Computed values

- HfSi₂ [No. 15], Ag_Hf center, site fraction 1/10: MS-PBEl average DOS within approximately ±0.4 eV of the Fermi level 0.224 states/eV per atom
- FeCoPt₂ [No. 8]: r²SCAN (remark: doubtful: this method may have relaxed the cell to another structure than the given one) average DOS within approximately ±0.4 eV of the Fermi level 0.569 states/eV per atom, spin polarization around the Fermi energy -50.19 %, maximum site-projected spin moment 3.279 μB